DFT results

PET-MAD-S 1.6 (machine-learned potential) run on SnSi3Ge4 (P3m1) (remark: without LO-TO splitting) finished: highest phonon wavenumber at q = 0 (without LO–TO splitting) = 462 cm^-1